DFT results

Task: estimate the HSE06 ΔSCF result for an added Ge atom (bonded to 3 N at 2.02 to 2.06 Å; 0.6 Å into the GaN from the interface at the Ga face (0001) of GaN) at a Ga dangling bond (backed by three N) with Ge in place of the Ga (charge 0; 0.6 Å into the GaN from the interface at the Ga face (0001) of GaN) in a stack of Al<sub>2</sub>SiO<sub>5</sub>/GaN(0001) stack (remark: atoms' shifts narrowly missed their lab check; one small model of the interface).
Answer: solid-minus-gas difference in germanium 2p binding energy, taken from the top of the GaN valence band for the solid and from the vacuum level for GeH<sub>4</sub> gas -8.98 eV

Q: What does HSE06 ΔSCF give for an added Ge atom (bonded to 3 N at 1.78 to 1.80 Å; 1.2 Å into the GaN from the interface at the Ga face (0001) of GaN) at a Ga dangling bond (backed by three N) with Ge in place of the Ga (charge +2; 1.2 Å into the GaN from the interface at the Ga face (0001) of GaN) in a stack of SiO<sub>2</sub>/GaN stack with interfaces on the polar GaN faces (remark: atoms' shifts narrowly missed their lab check; one small model of the interface)?
A: The solid-minus-gas difference in germanium 2p binding energy, taken from the top of the GaN valence band for the solid and from the vacuum level for GeH<sub>4</sub> gas is -5.96 eV.